Formula  System  Functional  Remark  Band center of the lowest majority-spin Ta d-derived CB state above the valence-band maximum [eV]  Ed,min − EV for the lowest majority-spin Ta d level in the conduction band [eV]  Maximum energy of the lowest majority-spin Ta d-like conduction-band resonance above E_VBM [eV]  Fractional occupation of the lowest-energy majority-spin Ta d level in the CB [%]  Ta-projected weight of the lowest spin-majority Ta d state in the conduction band [%]
Zn2SnO4 (P4122):Ta_Zn 12.5%, 3.1×10²¹ cm⁻³  periodic array of neutral dopants, site beside 6 O, at the undoped r2SCAN lattice, site symmetry 1, no spin-orbit coupling  TASK on r²SCAN geometries  not checked against measurements; its carriers are neither clearly free nor bound  3.46  3.34  3.57  100  73